Computed values

r²SCAN+rVV10 run on tetragonal Ga2SbAs (I-42d), (211) surface finished: surface formation energy = 0.82 J m⁻²